{"formula": "monoclinic HfO2", "sg": "P21/c", "case": "Al on Hf's site next to Ti on Hf's site, charge 0, spin 1/2, about C1 symmetry, nucleus: Al with 6 O at 1.85 to 2.10 Å, part of the defect, 2.1 Å from the atom with the most spin", "xc": "r2SCAN on HSE06 geometries", "remark": "a lower, rearranged state exists; the isotropic part lacks core polarization", "isotropic ²⁷Al HFCC [MHz]": -15.4, "b(²⁷Al) = (A_∥ − A_iso)/2 [MHz]": 0.69}
{"formula": "Si(100)-(2×1), with one F on each dimer atom", "case": "etch step (*O)(*Si)(*SiF)SiF + F2(g) → (*O)(*Si)SiF2 + *SiF2 (F2 breaking the Si-Si dimer bond; O inserted in one of its back bonds), 1.18 nm² cell", "xc": "r2SCAN+rVV10", "zero-point energy correction to the reaction energy relative to the separated reactants [eV]": 0.09}
{"formula": "silanol-terminated SiO2(101) in the α-cristobalite structure, α_OH = 4.9 OH/nm² (single silanols only)", "case": "reaction CoCp(CO)2 → Co(C5H5)(CO)* + CO (neutral ligand's displacement), 1.63 nm² slab cell", "xc": "HSE06-D3(BJ)//r2SCAN+rVV10", "remark": "not checked against measurements", "precursor-state adsorption energy before reaction (negative = bound) [eV]": -0.81, "energy of reaction between isolated reactants and isolated products [eV]": 1.16, "E(separated products, best site found) − E(separated reactants) [eV]": 1.10, "ΔE_rxn from the separated reactants to the adsorbed products, prior to desorption [eV]": 0.96, "desorption energy of the gas-phase product [eV]": 0.20}
{"formula": "α-Al2O3", "sg": "R-3c", "case": "C on O's site next to La on Al's site, charge +1, spin 1/2, about C1 symmetry, nucleus: O with 1 C at 1.45 Å and 2 Al at 1.86 to 1.98 Å, 1.45 Å from the atom with the most spin", "xc": "PBEsol on HSE06 geometries", "remark": "this charge is never the stable one", "a_iso(¹⁷O) [MHz]": -2.61, "anisotropic part b of the ¹⁷O hyperfine interaction (A∥ = a_iso + 2b) [MHz]": -11.7, "¹⁷O NQCC [MHz]": -7.95, "net spin within the atom's Voronoi cell [electrons]": 0.065}